Calculations on Pb3S2Se(11-20) (P-3m1) (slab thickness = 6.3 Å) with rev-vdW-DF2 (remark: doubtful: it includes the strain energy of another functional's geometry) yield a surface energy of 0.69 J/m^2.